Simulation summary

Mg3SSe2 (Immm) (-1% biaxial strain in the (001) plane) was studied in DD-RSH-CAM, where its theoretical Eg (direct) equals 3.111 eV.
anti-CdI2-type dititanium oxide (P-3m1) was studied in RPA@r²SCAN, where its formation energy equals -1.93 eV/atom.